First-principles data

Within PBEsol, a (110) film of InPbTe2 (about 13 Å thick ({100} on the underlying cubic axes), with Ge for the outermost Pb) is found to have an average nearest-neighbor distance ⟨d_NN⟩ of 2.943 Å, a distance between the outermost atomic planes of 9.626 Å and a separation between a replacement atom and the closest atom in the rest of the thin film of 2.742 Å.

Within r2SCAN, a (110) slab of Rb2SiF6 (rubidium hexafluorosilicate) in Fm-3m (12.2 Å film) is found to have an average nearest-neighbor distance ⟨d_NN⟩ of 1.968 Å, a separation of the film's two opposite outermost atomic planes of 11.15 Å and a shortest interatomic distance d_min of 1.681 Å.